Formula & Space group & Method & Result \\
\hline
SmCuCd & P-62m & DFT-r2SCAN & density 8.41 g cm⁻³; E$_{hull}$ (compound itself excluded from the hull) 1 meV per atom; electronic density of states at the Fermi level N(E$_F$) 0.73 per eV per atom \\
K$_2$HfSe$_3$ & Cmc2$_1$ & r2SCAN+rVV10 & density 4.33 g cm⁻³; E$_{hull}$ (compound itself excluded from the hull) 22 meV per atom; cohesive energy E$_c$ 4.33 eV atom⁻¹ \\
LaPtO$_3$ & Pbcm & DFT-r2SCAN & density 8.47 g cm⁻³; E$_{hull}$ (compound itself excluded from the hull) 54 meV per atom; cohesive energy E$_c$ 5.81 eV atom⁻¹ \\
BaCaTi$_2$O$_6$ & I4mm & DFT-r2SCAN & density 4.92 g cm⁻³; E$_{hull}$ (compound itself excluded from the hull) 46 meV per atom; cohesive energy E$_c$ 6.43 eV atom⁻¹ \\
Np$_2$IrZnGe$_2$ & Pmc2$_1$ & DFT-r2SCAN & density 11.89 g cm⁻³; E$_{hull}$ (compound itself excluded from the hull) 17 meV per atom; cohesive energy E$_c$ 4.82 eV atom⁻¹; electronic density of states at the Fermi level N(E$_F$) 0.48 per eV per atom \\
BaThCd$_4$ & P6/mmm & DFT-r2SCAN & density 7.52 g cm⁻³; E$_{hull}$ (compound itself excluded from the hull) -7 meV per atom; cohesive energy E$_c$ 2.35 eV atom⁻¹; electronic density of states at the Fermi level N(E$_F$) 0.68 per eV per atom \\
NaRh$_4$As$_{12}$ & Im$\bar{3}$ & DFT-PBEsol & density 7.20 g cm⁻³; E$_{hull}$ (compound itself excluded from the hull) -4 meV per atom; electronic density of states at the Fermi level N(E$_F$) 0.33 per eV per atom \\
Sc$_6$Co$_5$ & I4/mmm & DFT-PBEsol & density 5.48 g cm⁻³; E$_{hull}$ (compound itself excluded from the hull) 10 meV per atom; electronic density of states at the Fermi level N(E$_F$) 0.53 per eV per atom \\